Calculated properties

Q: What does r2SCAN give for rhombohedral SnCd₂Pb₂Te₅ (R3m) ((0001) in-plane biaxial strain of -0.75%)?
A: The volume is 31 Å³ per atom.

Task: estimate the HSE06@PBE result for ZrWO5 (I4mm) (at 6 GPa).
Answer: calculated smallest direct gap 3.308 eV

Task: estimate the PBEsol result for rhombohedral TiKS₂ (R-3m) ((11-20) in-plane biaxial strain of +3%).
Answer: density of states within about 0.2 eV of the Fermi level 0.500 states/eV per atom, mean Fermi velocity 1.898 10⁵ m/s, spin polarisation near the Fermi level 55.02 % and largest spin moment on one atom 0.646 μB

Q: What does PET-MAD-S 1.6 (machine-learned potential) give for tetragonal CuTi (P4/nmm)?
A: The lowest optical phonon at the zone centre (negative if imaginary) is 175.8 cm⁻¹.

Q: What does PW91 give for hexagonal HfKPBr₂ (P-6m2)?
A: The mean electron effective mass is 1.15 electron masses.

Q: What does MS2 give for paraelectric lithium niobate (+1% (0001) biaxial strain, out-of-plane dimension fixed)?
A: The calculated smallest direct gap is 2.656 eV.
Experiment gives unstrained LiNbO3 (R3c) a smallest direct gap of 3.9 eV (single crystal, 298 K, direct transition).

Q: What does LDA give for ζ-dimanganese nitride (+2.4% [001] uniaxial strain)?
A: The density of states within about 0.4 eV of the Fermi level is 1.047 states/eV per atom, the spin polarisation near the Fermi level is 7.93 % and the largest spin moment on one atom is 1.687 μB.
When unstrained Mn2N (orthorhombic, Pbcn) is measured, the ordered moment is 1.6 μB (for Mn, 120 K).

Task: estimate the HSE06@PBE result for a sheet of MgSn3O4.
Answer: calculated band gap 3.5 eV